First-principles data

| crystal | space group | case | theory | remark | ⁹¹Zr anisotropic hyperfine coupling constant b (A∥ = a + 2b) [MHz] |
|---|---|---|---|---|---|
| monoclinic ZrO2 | P21/c | Nb on Zr's site next to interstitial F, charge +1, spin 1/2, about C1 symmetry, nucleus: Zr with 7 O at 2.05 to 2.28 Å, 3.03 Å from the atom with the most spin | PBEsol on HSE06 geometries | a lower, rearranged state exists; the isotropic part lacks core polarization | 0.11 |